{"formula": "CaGaAl2", "sg": "Pnma", "xc": "DFT (r2SCAN)", "formation energy from the elements [eV atom⁻¹]": -0.37}
{"formula": "Ca2HgBr6", "sg": "C2/m", "case": "Hg_Ca[0] defect, 27-atom host supercell", "xc": "rVV10", "computed ε(lowest unoccupied) − ε(highest occupied) [eV]": 1.496}
{"formula": "CdSn3Se4", "sg": "P4/mmm", "case": "(110) surface, 14.7 Å film", "xc": "DFT-PBEsol", "surface energy σ [J/m2]": 0.25}
{"formula": "Ti3Ru", "sg": "Fm-3m", "case": "(110) surface, 4.4 Å film", "xc": "DFT-PBEsol", "electron work function [eV]": 4.17}
{"formula": "Ba6Sc3AlO12", "sg": "Amm2", "xc": "DFT-PBEsol", "formation energy referenced to the I4/mmm phases of Ba3Al2O6 and Ba3Sc2O6 [meV/atom]": -1.143}
{"formula": "CsLiPbSe2", "sg": "C2/m", "xc": "DFT-PBEsol", "direction-averaged hole mass mh (harmonic mean) [m0]": 1.596}
{"formula": "Y3GeTe2", "sg": "P-3m1", "case": "(11-20) face, 8.5 Å thick film", "xc": "PET-OMAD-S (machine-learned potential)", "surface energy σ [J/m2]": 1.05}
{"formula": "ordered Mg0.4Zn0.6S", "sg": "I-4m2", "case": "(100) face, 3.9 Å thick film", "xc": "r2SCAN+D3(BJ)", "surface energy σ [J/m2]": 0.62}
{"formula": "In4Al2P5Sb", "sg": "P1", "case": "S_P defect (site 5 of 5), 1 in every 10 substituted", "xc": "r2SCAN+rVV10", "computed maximum bandgap in the neighbourhood of the Fermi energy [eV]": 0.746, "computed ε(lowest unoccupied) − ε(highest occupied) [eV]": 0.000}
{"formula": "YWN2", "sg": "Pnma", "xc": "DFT (r2SCAN)", "formation energy from the elements [eV atom⁻¹]": -1.27}
{"formula": "HfZrAsP", "sg": "R3m", "case": "N_i[0] defect, 28-site supercell, all Δμ = 0 relative to the elemental phases", "xc": "DFT (r2SCAN)", "remark": "doubtful: two programs disagree under PBEsol", "formation enthalpy [eV]": 0.58}
{"formula": "LaNi2BiAs", "sg": "P4/nmm", "xc": "DFT-PBEsol", "mean atomic volume [Å³/atom]": 19.0}
{"formula": "Mo4Ni3", "sg": "Cmmm", "xc": "DFT (r2SCAN)", "cell parameter a [Å]": 4.733, "b-axis length [Å]": 8.192, "length of lattice vector c [Å]": 4.790}
{"formula": "Pd5Au6", "sg": "C2/m", "xc": "r2SCAN+SOC", "density of electronic states g(E) within roughly 0.4 eV on either side of the Fermi level [states/eV per atom]": 0.716}
{"formula": "MgSc4Ag2Zn", "sg": "R-3m", "case": "In_Mg defect, 1 in every 4 substituted", "xc": "PET-MAD-S 1.6 (machine-learned potential)", "ΔE_sub [eV]": -1.08}
{"formula": "Cu11In9", "sg": "P2/m", "case": "Zn substituting for In (site 1 of 5), 1 in 18", "xc": "DFT (r2SCAN)", "cell parameter a [Å]": 7.337, "b-axis length [Å]": 4.323, "length of lattice vector c [Å]": 10.35, "average distance from the dopant site to its 12 nearest neighbors [Å]": 2.830, "relative change in volume per atom [%]": -1.280}